DFT results

pristine Ru(0001), reaction Ru(tmm)(CO)3 → Ru(tmm)(CO)2* + CO* (Ru(tmm)(CO)3 = tricarbonyl(trimethylenemethane)ruthenium) at a full inhibitor layer of C6H6 (bound by C6H6 → C6H6*; 2.5 per nm²), less one molecule per cell,, in-plane cell area 1.57 nm² by optB88-vdW//r2SCAN+rVV10 (remark: not checked against measurements) -> E_TS relative to the separated reactants -3.37 eV, ΔE‡ (from the adsorbed state) 0.07 eV, shift of the transition-state energy by the inhibitor, inhibited less uninhibited surface, each at its best site -0.22 eV, ΔE_r for forming the adsorbed products from the non-interacting reactants -3.74 eV
a-SiO₂ with a surface OH coverage of 4.1 per nm², reaction [C4H12NSi]* + Ru(cymene)(chd) → [C4H12NSi]Ru(cymene)* + chd (Ru(cymene)(chd) = (1,3-cyclohexadiene)(p-cymene)ruthenium) at a full inhibitor layer of bis(dimethylamino)dimethylsilane (bound by SiMe2(NMe2)2 + H* → SiC4H12N* + C2H7N; 2.1 per nm²), less one molecule per cell,, in-plane cell area 1.45 nm² by r2SCAN+rVV10 (remark: not checked against measurements; from a constrained structure, not a true saddle; one patch of a glass that a learned potential made; the reference layer relaxed to a lower form; the slab has a lower form; the true top may be higher) -> E_TS relative to the separated reactants 1.75 eV, ΔE‡ (from the adsorbed state) 2.70 eV
pristine W(110), reaction Hf(NMe2)4 → C8H23HfN4* + H* (by C-H scission; Hf(NMe2)4 = tetrakis(dimethylamido)hafnium) at a full inhibitor layer of 3-hexyne (bound by hexyne → C6H9* + ½ H2; 3.4 per nm²), in-plane cell area 1.48 nm² by r2SCAN+rVV10 (remark: not checked against measurements; an unconfirmed saddle) -> E_TS relative to the separated reactants 1.05 eV, ΔE‡ (from the adsorbed state) 1.79 eV, shift of the transition-state energy by the inhibitor, inhibited less uninhibited surface, each at its best site 4.67 eV
a-Si₃N₄ slab terminated by NH₂ (4.3 nm⁻²) and NH (4.3 nm⁻²), reaction N-H* + MoO2Cl2 → N-MoO2Cl* + HCl at a full inhibitor layer of benzenethiol (bound by PhSH + NH2* → C6H5S* + NH3; 3.4 per nm²), in-plane cell area 1.16 nm² by HSE06-D3(BJ)//r2SCAN+rVV10 (remark: not checked against measurements; its edge-sharing tetrahedra may be unusually reactive; one patch of a glass that a learned potential made; the slab has a lower form) -> E_TS relative to the separated reactants 0.66 eV, ΔE‡ (from the adsorbed state) 1.46 eV, ΔE_r for forming the adsorbed products from the non-interacting reactants 0.17 eV, reaction energy from the separated reactants to the separated products 0.47 eV
bare a-Al₂O₃, reaction Hf(NEtMe)4 → Hf(NEtMe)3* + NEtMe* (Hf(NEtMe)4 = tetrakis(ethylmethylamido)hafnium), in-plane cell area 1.11 nm² by HSE06-D3(BJ)//r2SCAN+rVV10 (remark: r2SCAN+rVV10 missed its lab check on barriers; an unconfirmed saddle; crowded by its periodic images; one patch of a glass that a learned potential made) -> E_TS relative to the separated reactants -3.45 eV